Computed values

Formula  Space group  Case  Theory  Remark  Result
bixbyite In2O3  Ia-3  Mn on In's site, C2-symmetric In site, charge +2, 2 unpaired electrons, no free-carrier scattering, 1e20 defects/cm³  r²SCAN + T-matrix and Boltzmann transport  this method missed its lab check on dopants that give free carriers; the defect's scattering is probably a little low; leaves out scattering by the defect's spin or reorientation; sensitive to a small gap between the defect's levels  mean phonon-defect scattering rate at 0.5 THz (force-constant perturbation only) 0.029 ns⁻¹; mean phonon-defect scattering rate at 1 THz (force-constant perturbation only) 0.47 ns⁻¹; mean phonon-defect scattering rate at 1.5 THz (force-constant perturbation only) 2.7 ns⁻¹; mean phonon-defect scattering rate at 2 THz (force-constant perturbation only) 11 ns⁻¹; mean phonon-defect scattering rate at 3 THz (force-constant perturbation only) 78 ns⁻¹; mean phonon-defect scattering rate at 4 THz (force-constant perturbation only) 78 ns⁻¹
4H-SiC  P63mc  interstitial N next to interstitial N, 4H polytype, charge -2, on the C site with 4 Si at 1.88 to 1.90 Å  r2SCAN meta-GGA  such values missed their lab check  initial-state C 1s core-level binding energy shift relative to the pristine crystal for an atom 0.9 Å from the defect center 0.13 eV; initial-state Si 2p core-level binding energy shift relative to the pristine crystal for an atom 1.4 Å from the defect center -1.30 eV; initial-state Si 2p core-level binding energy shift relative to the pristine crystal for an atom 2.3 Å from the defect center -1.20 eV; initial-state Si 2p core-level binding energy shift relative to the pristine crystal for an atom 2.4 Å from the defect center -1.20 eV; initial-state C 1s core-level binding energy shift relative to the pristine crystal for an atom 2.5 Å from the defect center -1.61 eV; initial-state C 1s core-level binding energy shift relative to the pristine crystal for an atom 2.6 Å from the defect center -1.60 eV
individual tantalum atom adsorbed on the (111) surface of aluminum under an equibiaxial compressive strain of 3%  -  -  RPBE  the same calculation in r2SCAN+rVV10 missed its lab check on metal adatoms; the adatom is metastable, as it's lower once it enters or rearranges the surface  adsorption energy relative to the free atom (negative = bound) -4.466 eV
amorphous phase of In-Ga-Zn-O with 2:1:2 cation stoichiometry  -  O atom (bonded to 2 In and 1 Zn; 2.92 Å from the defect) at an O vacancy holding two H (charge 0; as two H on metals; the missing O was bonded to 1 In, 1 Ga and 1 Zn; nearest metals Ga at 1.7 Å, Zn at 2.1 Å, In at 2.2 Å, Zn at 3.4 Å and Ga at 3.5 Å)  HSE06 on r²SCAN geometries  such values missed their lab check; a learned potential made the glass  ¹⁷O quadrupole coupling constant (C_Q) 5.94 MHz